DFT results

monoclinic GaAl4P4Sb [Cm, No. 8], -4.5% (001) biaxial strain, out-of-plane dimension fixed / HSE06@PBE / calculated smallest direct gap 1.016 eV